Calculated properties

According to r2SCAN meta-GGA, an O atom (bonded to 2 Ga and 1 Zn; 3.45 Å from the defect) at an O vacancy (charge 0; the missing O was bonded to 1 In and 3 Zn; nearest metals In at 1.5 Å, Zn at 2.0 Å, Zn at 2.1 Å, Zn at 2.2 Å and Ga at 3.9 Å) in InGaZnO4 (amorphous) (remark: not checked against measurements; a learned potential made the glass; with the core hole its sign may differ) has an O 1s binding energy shift without final-state effects, relative to the O average in the defect-free film of 0.24 eV and an initial-state oxygen 1s core-electron binding energy minus that of the same atom without the defect of 0.11 eV. At the r²SCAN+rVV10 level, a surface Al atom (bonded to 5 O; 1.4 Å below the surface's top heavy atom) of amorphous Al2O3 surface with OH at an areal density of 7.2 nm⁻² (remark: one small patch, and a learned potential made the glass; the surface is metastable, as it has a lower form) shows a minimum Al–O bond length of 1.71 Å and a maximum bond distance r_max(Al–O) of 2.17 Å. According to transition-state theory on rev-vdW-DF2//r²SCAN+rVV10 (no better than guessing on published processes), the initial uptake of tetrakis(dimethylamido)hafnium after the inhibitor diethyl sulfide (100 Pa; a layer with a one-molecule gap in each cell wherever it stays) on Ru(0001) (clean) vs. a-HfO2 (6.7 OH nm⁻²) (partial pressure of the precursor: 10 Pa) (remark: this method missed its lab check on sticking probabilities; first steps on ideal surfaces, not a film's selectivity; one patch of a glass that a learned potential made; this approach missed its lab check on selectivity; uptake on Ru(0001) is rough) has a decadic logarithm of the uptake rate ratio r(Ru(0001))/r(HfO2) at 150 °C of -6.5, a decadic logarithm of the uptake rate ratio r(Ru(0001))/r(HfO2) at 250 °C of -7.3 and a decadic logarithm of the uptake rate ratio r(Ru(0001))/r(HfO2) at 350 °C of -7.6. According to harmonic transition-state theory on r²SCAN+rVV10//rev-vdW-DF2, the reaction Co(iPr-dad)* → Co(CH3CH(CH3)NCHCNCH(CH3)CH3)* + H* on Co/Si-terminated CoSi(100) (iPr-dad: 1,4-diisopropyl-1,4-diazabutadiene) (remark: the same calculation in rev-vdW-DF2 missed its lab check on barriers; the energy of spin polarization is rev-vdW-DF2's; the program warned about an electronic state; the slab's lower magnetic state isn't used) has a log₁₀ of the forward rate constant kf (s⁻¹) at 200 °C of 9.1, a log₁₀ of the forward rate constant kf (s⁻¹) at 300 °C of 10.0, a log₁₀ of the forward rate constant kf (s⁻¹) at 400 °C of 10.6 and a log10 of the site-normalized backward rate constant in s⁻¹ at unit coverages, 300 °C of 7.2. According to rev-vdW-DF2//r²SCAN+rVV10, the removal of one surface atom as SiBr4(g) on initially clean Si(100)-p(2×2) with buckled dimers after adsorption of 5.1 HBr molecules per nm² (surface unit cell of 1.18 nm²) (remark: not checked against measurements; a rebuilt layer, which a real surface needn't reach; an upper bound) has a ΔE_removal at the most favorable site found, with any ligands drawn from the surface of 4.09 eV. According to transition-state theory on r²SCAN+rVV10, tetrakis(dimethylamido)hafnium adsorbed on a full inhibitor layer of acetylacetone (enol) (bound by Hacac → C5H7O2* + ½ H2; 2.7 per nm²) on clean Cu(111) (1.48 nm² surface unit cell) (remark: not checked against measurements; includes a rearrangement of the surface; the inhibitors move aside, over an unknown barrier; with estimated vibrations) has an activation energy for molecular desorption from the Arrhenius equation at 250 °C of 1.06 eV, a log10 of the pre-exponential factor for molecular desorption in s⁻¹ at 250 °C of 22.3, a log10 of the rate coefficient for molecular desorption in s⁻¹ at 150 °C of 9.6 and a log10 of the rate coefficient for molecular desorption in s⁻¹ at 250 °C of 12.1. At the DFT (PBEsol) level, the band of the O-H stretch of weakly hydrogen-bonded OH bonded to Si (2 modes per cell) at the reacting site before the step O-H* + O-HfCl3* → (O)2HfCl2* + HCl (earlier: HfCl4 binds at O-H and loses Cl as HCl) on amorphous SiO2 with 4.1 OH per nm² (1.5 nm² cell) (remark: not checked against measurements; one small patch, and a learned potential made the glass; rough, from few k-points) shows an IR intensity per cell summed over both in-plane directions of 660 km/mol. According to rev-vdW-DF2//r²SCAN+rVV10, trimethylaluminium adsorbed on a full inhibitor layer of butanethiol (bound by BuSH → C4H9* + S* + ½ H2; 2.7 per nm²), less one molecule per cell, on clean W(110) (1.48 nm² surface unit cell) (remark: not checked against measurements) has a molecular E_ads, negative for exothermic adsorption of -1.60 eV. At the r²SCAN + transition-state theory with r²SCAN vibrations level, an adsorbed Si atom on Y-terminated YSi(010) (CrB type) (unreconstructed surface, lowest-energy termination) (remark: this method missed its lab check on pure metals' adatoms; this ideal face wouldn't be stable in equilibrium) shows a log10 D_defect (cm²/s) at 300 °C, ⊥ [001] of -23.7. At the HISS level, Se on O's site in monoclinic HfO2 [P21/c] (on the O site with 3 Hf neighbours at a mean 2.08 Å, net spin 0 μB at charge +6 and 1 μB at charge +5, in a metastable form at charge +5) (remark: it has rearranged away from the named sites; one charge is never the lowest (negative U); an unsure charge correction; such values missed their lab check) shows a free-to-bound emission linewidth at 0 K (electron capture in charge state +6) of 0.50 eV. According to rev-vdW-DF2, C adatom on freestanding monolayer 1T-PtSe2 (remark: the same atoms are lower as another defect; an unsure charge correction; such values missed their lab check) has a (2+/+) double donor level above the valence band of -0.50 eV, a (2+/+) double donor level below the conduction band of 1.81 eV and a vacuum-aligned ε(+2/+1) of -6.36 eV. According to r²SCAN+rVV10, a Pca2_1 ZrO2 (001) slab in vacuum (4 cation layers) (polar along c, added OH⁻/H⁺ ion pairs at 1 per 27 Å² cell, anion on the positive face and cation on the negative) (remark: not checked against measurements) has an average cation Bader charge in cation layer 1 (counted from the positive polar surface) of 2.64 e, an average cation Bader charge in cation layer 2 (counted from the positive polar surface) of 2.68 e, an average cation Bader charge in cation layer 3 (counted from the positive polar surface) of 2.68 e and an average cation Bader charge in cation layer 4 (counted from the positive polar surface) of 2.63 e.